DFT results

compound; system; functional; remark; result
adsorbate-free Co(0001); "C atom (in CH3; bonded to 3 H, and to 3 Co of the surface; one of 2 alike) of reacted InMe3 (split into CH3In (on Co) and 2 × CH3 (on Co)), coverage 1.19 per nm²"; r²SCAN ΔSCF on r²SCAN+rVV10 geometries; "not checked against measurements; other products may be lower"; "ΔE_B(C 1s) relative to gas-phase TMIn (C bound to 3 H and In), with Φ of the adsorbate-free surface added to the adsorbate's E_B -0.47 eV; initial-state part of the C 1s shift (relative to C bonded to 3 H and In in gaseous InMe3, after adding the adsorbate-free surface's work function) 2.29 eV; final-state (screening) part of the C 1s shift (relative to C bonded to 3 H and In in gaseous InMe3, after adding the adsorbate-free surface's work function) -2.76 eV"
InGaZnO4 (amorphous, bare surface); "C atom (bonded to 3 H and N; one of 8 alike) of intact adsorbed Hf(NMe2)4, coverage 0.86 per nm²"; r²SCAN ΔSCF on r²SCAN+rVV10 geometries; "not checked against measurements; one small patch, and a learned potential made the glass; partly dissociated, with a bond stretched by over 18%"; "core-level shift (CLS) of C 1s referenced to the C atom with 3 H and one N as nearest neighbors in an isolated Hf(NMe2)4 molecule 0.52 eV; initial-state component of the C 1s XPS chemical shift with respect to C bonded to 3 H and N in gaseous tetrakis(dimethylamido)hafnium 1.42 eV; final-state relaxation part of the C 1s chemical shift relative to C bonded to 3 H and one N in an isolated Hf(NMe2)4 molecule -0.90 eV"